Formula & Symmetry & System & Functional & Remark & Result \\
\hline
H-covered Si(001)-2×1 & - & band of the Sn-H stretch of SnH bonded to three Si (one mode per cell) at the reacting site before the step H* + H* → H2(g) (at neighbouring atoms of two dimers in one row (Si-H and Sn-H)), 2.4 nm² cell & r2SCAN+rVV10 & - & harmonic normal-mode frequency 1866 cm⁻¹; Morse estimate of the anharmonic vibrational wave number 1798 cm⁻¹; harmonic frequency with H replaced by D 1325 cm⁻¹ \\
reaction Zr(CH3)2(Cp)* → Zr(CH3)2* + (Cp)* on Al-terminated D023-ZrAl3(110) & - & - & RPBE//rev-vdW-DF2 & this method puts whole depositions too far uphill & reaction energy relative to isolated adsorbed species, without coadsorbate interactions 0.52 eV \\
breaking of the silicon–oxygen bond of Si(OSiH$_3$)$_2$(OH)-OH, a cluster mimicking SiO$_2$, by the F⁻ anion with the NH$_4$⁺ cation in water & - & 3 further explicit waters, etchant at 1 mol/L, its parts already together, associative path & r2SCAN-D4/SMD//B3LYP-D4 & this method missed its lab check & G(TS3, Si-O breaking + H transfer) − G(separated reactants) at 25 °C 54.8 kJ/mol; G$_{rel}$ of the product complex (25 °C, reference: infinitely separated reactants) 16.5 kJ/mol \\
V at the Σ3 (112)[1$\bar{1}$0] symmetric tilt grain boundary of bcc Mo & - & one solute atom per 0.73 nm² & RPBE & only its sign in r2SCAN was checked against measurements & solute-induced change in the work of separation per solute atom in the Rice-Wang model, lowest-energy site on either fracture surface (negative = embrittling) -0.16 eV \\
HfZrO$_4$ & Pc & $\mathrm{W_{Hf}}$-$\mathrm{Ga_{Hf}}$ complex, an ordered alloy, in its lowest form at each charge & DD-r2SCAN & not checked against measurements & lowest eigenvalue of the elastic dipole tensor in charge state +1, with the Fermi level at the VBM (positive for lattice expansion) -14.6 eV; elastic dipole tensor, middle principal component, q = +1, E$_F$ at VBM, positive if the defect expands the lattice -12.4 eV; largest eigenvalue of the defect force-dipole tensor at charge +1, with the Fermi level at the valence band edge (positive when the defect expands the lattice) 0.0 eV \\
a-InGaZnO (In:Ga:Zn = 1:3:2) & - & O atom (neighbours Ga at 1.92 Å (which has 4 O), Ga at 1.97 Å (4 O), In at 2.18 Å (5 O); 2.51 Å from the defect) at an O vacancy (charge +2; the missing O was bonded to 1 In and 2 Ga; nearest metals Ga at 2.3 Å, In at 2.3 Å, Ga at 2.8 Å, Ga at 3.2 Å and Ga at 3.2 Å), 1 eV broadening, energy scale calibrated to ZnO's measured peak & LAK with a full core hole on r2SCAN geometries & not checked against measurements; a learned potential made the glass & O K-edge σ$_{abs}$ at peak 1 of 5 1.10 Mb; σ$_{abs}$ at O K-edge peak 2 of 5 0.71 Mb; σ$_{abs}$ at the 3rd of 5 O K-edge peaks 0.66 Mb; O K-edge XAS intensity at the top of peak 4 of 5 (as a cross section) 0.63 Mb; O K-edge XAS intensity at the top of peak 5 of 5 (as a cross section) 0.56 Mb \\
GaAs(110) (clean surface) & - & S atom (in F3S, which has no bond to the surface; bonded to 3 F) of reacted SF6 (split into F3S (with no bond to the surface) and 3 × F (on Ga)), coverage 0.74 per nm² & HSE06 ΔSCF on r2SCAN+rVV10 geometries & not checked against measurements; other products may be lower; less sure, as electrons probably drifted into a level that the hole pulls down; a charge-transfer final state, so the main line may lie higher & S 2p3/2 BE shift from S with 6 bonded F neighbors in SF$_6$ vapor -5.10 eV \\
MoF$_5$(ads) → MoF$_4$(ads) + F(ads) on Mo$_3$Si(110) (Si termination, Si precoverage 17.7 nm⁻²) & - & 1.35 nm² cell & harmonic transition-state theory on optB88-vdW//rev-vdW-DF2 & the same calculation in rev-vdW-DF2 missed its lab check on clean surfaces' barriers; the barrier may be too high, as the path starts above the reactants' lowest state; the surface itself rearranges; the search may have missed a lower arrangement of the layer; the barrier may be too low, as DFT didn't follow the whole path & reactive sticking coefficient at 300 °C (log10) 0.0 \\
F-decorated O vacancy near the Al$_2$O$_3$ interface on the Ga-terminated GaAs(001) surface & - & 0.1 Å into the amorphous Al2O3 from interface 1, the upper cation-terminated (001) face of GaAs against Al2O3 & r²SCAN & one site in one model; includes a wider rearrangement of the stack; a lower structure may be missing; not checked against measurements & energy of reaction for passivation, with the atomic chemical potential fixed by F$_2$ molecules and E$_F$ at the centre of the GaAs band gap (negative if energy is released) -3.81 eV; HF-based passivation reaction energy with 1/2 H$_2$ by-product (negative if exothermic), Fermi energy at mid-gap of GaAs -0.99 eV \\
hydrolytic cleavage of the silicon–oxygen bond of the SiO$_2$ model compound Si(OSiH$_3$)$_2$(OH)-OH by H$_3$O⁺ in aqueous acid & - & 3 further explicit waters, etchant at 1 mol/L, associative path & LC-ωPBE-D3(BJ)/SMD//B3LYP-D4 & this method missed its lab check; probably too high, as the hydronium must stay beside the bond & free energy of the pre-reaction complex with respect to the isolated reactants at 25 °C 36.8 kJ/mol; ΔG‡(TS1) vs. separated reactants (Si–O formation, 25 °C) 72.5 kJ/mol; free energy ΔG of the reaction intermediate referenced to infinitely separated reactants (adduct, 25 °C) 65.3 kJ/mol; ΔG of TS2 vs. separated reactants (Si–O cleavage, 25 °C) 69.8 kJ/mol; G$_{rel}$ of the product complex (25 °C, reference: infinitely separated reactants) 36.2 kJ/mol \\
InAlP$_2$ & P$\bar{4}$m2 & point defect $\mathrm{Fe_{Al}}$ & r²SCAN & - & Fe–P nearest-neighbour bond length for charge 0 2.35 Å; Δr(Fe) from the lattice site, q = 0 0.00 Å; Fe–P nearest-neighbour bond length for charge -1 2.35 Å; Δr(Fe) from the lattice site, q = -1 0.00 Å; Fe–P nearest-neighbour bond length for charge -2 2.32 Å; Δr(Fe) from the lattice site, q = -2 0.01 Å \\
aqueous cleavage of the Si-N bond of Si(OPO(OH)2)(OH)2-NHSiH3 (a cluster model of nitride in phosphoric acid) by water (helped by NH3) & - & 3 further explicit waters, etchant at 1 mol/L, associative path & r2SCAN-D4/SMD//B3LYP-D4 & this method missed its lab check; ωB97M-V's Si-N barriers are far below those from measured etch rates & Gibbs free energy of activation ΔG‡ at 25 °C for the greatest climb from the reactants or any previously reached minimum 53.9 kJ/mol; log10 of the reaction rate per bond in 1/s from the Eyring equation at 25 °C with 1 M etchant 3.4 \\